InNb6Sn (space group #200), [001] axis strained uniaxially by +2%
functional: HSE
density of states within about 0.2 eV of the Fermi level: 1.012 states/eV per atom

AlO4W (space group #12)
functional: HISS
theoretical band gap: 2.9 eV